First-principles data

GFN1-xTB (tight binding) predicts that Si3CGe2 (space group I-4m2) (-2.4% uniaxial strain along [110]) has a calculated band gap of 0.00 eV.

DFT-LDA gives Cu2GaAsSe4 (space group I-42m) (remark: without LO-TO splitting) a top zone-centre optical mode of 237 cm^-1.

PET-OMat-S (machine-learned potential) predicts that rhombohedral Co$_4$As$_4$SeS$_3$ (space group R3, #146) has a G$_{VRH}$ of 91.98 GPa, a Young's modulus E in the Hill approximation of 223.5 GPa, a c$_{11}$ of 251.7 GPa, a c$_{12}$ of 69.42 GPa, a c$_{13}$ of 76.83 GPa and a c$_{33}$ of 227.8 GPa.

r2SCAN+SOC gives LaCuSi (space group P63/mmc) (-3% uniaxial strain along [11-20]) a density of states within about 0.2 eV of the Fermi energy of 0.540 states/eV per atom.

PET-OMAD-S (machine-learned potential) gives MoRu2Al (space group P4/mmm) a volume of 13.7 Å³/atom.

GGA-PBEsol predicts that ceria (CeO2) (space group Fm-3m) has a calculated band gap of 1.96 eV. In the lab, CeO2 (Fm-3m) shows a band gap of 3.2 eV (bulk).

PET-OMat-S (machine-learned potential) predicts that LiTiPtAl (space group F-43m) has an isotropic aggregate V$_P$ of 5.491 km s⁻¹, a speed of sound (shear waves, polycrystal) of 3.147 km s⁻¹ and a θ$_D$^el of 427.2 K.

r2SCAN meta-GGA gives monoclinic VP$_2$ (space group C2/m, #12) (+0.8% uniaxial strain along [001]) a density of states within about 0.2 eV of the Fermi energy of 0.140 states/eV per atom, an elastic strain energy of 0.882 meV atom⁻¹ and an applied uniaxial stress (σ > 0 for tension) of 2.534 GPa.

GGA-PBEsol gives monoclinic KNa$_2$TlBrCl$_3$ (space group Pm, #6) (+3% biaxial strain in the (001) plane) a volume of 28.2 Å³/atom.

rMS-RPBEl predicts that ScAgCuZn (space group F-43m) has a density of states within about 0.2 eV of the Fermi energy of 0.567 states/eV per atom and an average Fermi velocity of 5.561 10⁵ m/s.

DD-RSH-CAM predicts that rhombohedral MgCaO$_2$ (space group R$\bar{3}$m, #166) has a calculated lowest direct band-gap energy E$_{dir}$ of 7.769 eV.

GGA-PBEsol predicts that tetragonal ZrPt$_2$ (space group I4/mmm, #139) (remark: without LO-TO splitting) has a top zone-centre optical mode of 168 cm^-1.

r2SCAN meta-GGA gives BaMg2Ag3 (space group P6/mmm) a density of states within about 0.4 eV of the Fermi energy of 0.474 states/eV per atom and a highest Γ-point phonon frequency of the simulation cell of 241.7 cm^-1.

DFT-LDA predicts that Li3Ru (space group P63/mmc) (remark: doubtful) has a formation enthalpy of 0.46 eV atom⁻¹.

DFT-LDA gives trigonal Rb$_2$AgRhH$_6$ (space group P$\bar{3}$m1, #164) a formation enthalpy of -0.37 eV atom⁻¹.

SG4 predicts that monoclinic RbBr$_2$ (space group C2/m, #12) has a highest Γ-point phonon frequency of the simulation cell of 215.3 cm^-1.